single adatom of Sn at a step of type A (square microfacet) on Pt(111); transition-state theory on r2SCAN+rVV10 with PBEsol's prefactor (remark: this method missed its lab check on barriers; the slab's magnetism may be an artefact); ledge-diffusion hop rate per path along the step bottom at 25 °C 32000 s⁻¹; ledge-diffusion hop rate per path along the step bottom at 100 °C 1.3e+06 s⁻¹; ledge-diffusion hop rate per path along the step bottom at 250 °C 8.4e+07 s⁻¹; ledge-diffusion hop rate per path along the step bottom at 400 °C 8.6e+08 s⁻¹
single copper adatom at a close-packed step of V(110); transition-state theory on r2SCAN+rVV10 with PBEsol's prefactor (remark: this method missed its lab check on barriers); ledge-diffusion hop rate per path along the step bottom at 25 °C 2e+08 s⁻¹; ledge-diffusion hop rate per path along the step bottom at 100 °C 1.3e+09 s⁻¹; ledge-diffusion hop rate per path along the step bottom at 250 °C 1.2e+10 s⁻¹; ledge-diffusion hop rate per path along the step bottom at 400 °C 3.8e+10 s⁻¹
single adatom of Fe at a step of type A (square microfacet) on Ir(111); transition-state theory on PBEsol with r2SCAN+rVV10's prefactor (remark: the same calculation in r2SCAN+rVV10 missed its lab check on barriers); ledge-diffusion hop rate per path along the step bottom at 25 °C 0.0076 s⁻¹; ledge-diffusion hop rate per path along the step bottom at 100 °C 7.4 s⁻¹; ledge-diffusion hop rate per path along the step bottom at 250 °C 19000 s⁻¹; ledge-diffusion hop rate per path along the step bottom at 400 °C 1.5e+06 s⁻¹
single titanium adatom at a close-packed step of Rh(100); transition-state theory on PBEsol (remark: the same calculation in r2SCAN+rVV10 missed its lab check on barriers); ledge-diffusion hop rate per path along the step bottom at 25 °C 21 s⁻¹; ledge-diffusion hop rate per path along the step bottom at 100 °C 4200 s⁻¹; ledge-diffusion hop rate per path along the step bottom at 250 °C 1.8e+06 s⁻¹; ledge-diffusion hop rate per path along the step bottom at 400 °C 5.1e+07 s⁻¹
single Sn atom adsorbed at the B step edge (triangular microfacet) of Ru(0001); transition-state theory on r2SCAN+rVV10 with PBEsol's prefactor (remark: this method missed its lab check on barriers; the slab's magnetism may be an artefact); ledge-diffusion hop rate per path along the step bottom at 25 °C 780000 s⁻¹; ledge-diffusion hop rate per path along the step bottom at 100 °C 1.5e+07 s⁻¹; ledge-diffusion hop rate per path along the step bottom at 250 °C 4.1e+08 s⁻¹; ledge-diffusion hop rate per path along the step bottom at 400 °C 2.6e+09 s⁻¹
single manganese adatom at a close-packed step of Al(100); transition-state theory on RPBE with r2SCAN+rVV10's prefactor (remark: the same calculation in r2SCAN+rVV10 missed its lab check on barriers; the adatom is metastable, as it's lower once it enters or rearranges the surface); ledge-diffusion hop rate per path along the step bottom at 25 °C 3.2e+06 s⁻¹; ledge-diffusion hop rate per path along the step bottom at 100 °C 5.3e+07 s⁻¹; ledge-diffusion hop rate per path along the step bottom at 250 °C 1.3e+09 s⁻¹; ledge-diffusion hop rate per path along the step bottom at 400 °C 7.7e+09 s⁻¹
single adatom of In at a step of type A (square microfacet) on Pd(111); transition-state theory on PBEsol (remark: the same calculation in r2SCAN+rVV10 missed its lab check on barriers); ledge-diffusion hop rate per path along the step bottom at 25 °C 5.1e+06 s⁻¹; ledge-diffusion hop rate per path along the step bottom at 100 °C 7.3e+07 s⁻¹; ledge-diffusion hop rate per path along the step bottom at 250 °C 1.5e+09 s⁻¹; ledge-diffusion hop rate per path along the step bottom at 400 °C 8.1e+09 s⁻¹
single adatom of Pt at a step of type A (square microfacet) on Ti(0001); transition-state theory on RPBE with PBEsol's prefactor (remark: the same calculation in r2SCAN+rVV10 missed its lab check on barriers); ledge-diffusion hop rate per path along the step bottom at 25 °C 510000 s⁻¹; ledge-diffusion hop rate per path along the step bottom at 100 °C 1.1e+07 s⁻¹; ledge-diffusion hop rate per path along the step bottom at 250 °C 3.6e+08 s⁻¹; ledge-diffusion hop rate per path along the step bottom at 400 °C 2.5e+09 s⁻¹